Computed values

In1 Mn2 O7 Y1 (Imma); HSEsol; calculated band gap: 2.73 eV
naldrettite (Pd₂Sb); HSEsol; calculated band gap: 0.00 eV
C₅H₅NTe₃ (P-1), pressurized to 4.5 GPa; HSE06+D3(BJ); calculated band gap: 0.61 eV
N2 S6 V1 (R3); HSE06+D3(BJ); calculated band gap: 0.00 eV
Ru2As2TeSe (P-1); WC; calculated band gap: 0.71 eV
Nb3 Se8 Zr1 (R-3m), biaxially strained by +2.4% in the (0001) plane, cell otherwise fixed; r²SCAN+rVV10; calculated band gap: 0.00 eV
ordered PbCd₂Se₁.₅Te₁.₅ (Cm), pressurized to 3 GPa; B3PW91; calculated band gap: 1.83 eV
Br1 Cd1 Cl2 Rb1 (P4/mmm), +1% uniaxial strain parallel to [001]; PBEsol; calculated band gap: 1.30 eV